At the DFT (r2SCAN) level, monoclinic ordered Al0.8Ga0.2As0.2Sb0.8 (Cm) shows a CBM effective mass of 0.23 mₑ. At the DFT (r2SCAN) level, monoclinic RbNaTiO3 (C2/c) shows a CBM effective mass of 2.07 mₑ. At the DFT (PBE) level, Y2Sc2InN5 (I4mm) (remark: doubtful: the gap is so narrow that the bands may be inverted) shows a CBM effective mass of 0.21 mₑ. According to DFT-LDA, a 2D form of beta-MgCl2 (P-3m1) (2-layer-thick film) has a CBM effective mass of 0.36 mₑ. According to mBJ, monoclinic ordered Ga0.75Al0.125In0.125N (Cm) has a CBM effective mass of 0.24 mₑ. According to r2SCAN+rVV10, a 2D form of r-BN (number of layers: 1) has a CBM effective mass of 0.94 mₑ. According to PBE+D3, monoclinic SiGeAs2O (P2_1) has a CBM effective mass of 0.31 mₑ. According to DFT (PBEsol), PbZrSn2O8 (Cmm2) has a CBM effective mass of 0.26 mₑ. According to optB88-vdW, a 2D form of rhombohedral ordered GaTe0.5Se0.5 (R3m) (number of layers: 1) has a CBM effective mass of 0.15 mₑ. According to DFT (PBE), La2BiAlO6 (R-3) has a CBM effective mass of 0.87 mₑ. At the PBE+D3(BJ) level, a 2D form of I-Cu2WS4 (I-42m) (3-layer-thick film) shows a CBM effective mass of 0.75 mₑ. At the SCAN level, IrSbS (Pmn21) shows a CBM effective mass of 0.50 mₑ. At the DFT (r2SCAN) level, tetragonal ordered SrHf0.5Ti0.5O3 (I4/m) (remark: doubtful) shows a CBM effective mass of 0.80 mₑ. According to DFT (r2SCAN), monoclinic InGa2Al3As2P4 (Cm) has a CBM effective mass of 0.22 mₑ. According to r2SCAN+rVV10, tetragonal YInV2O8 (I-4) (remark: doubtful) has a CBM effective mass of 2.27 mₑ. At the DFT (PBEsol) level, triclinic RbAuIBr2 (P-1) (remark: doubtful: the gap is so narrow that the bands may be inverted) shows a CBM effective mass of 0.11 mₑ.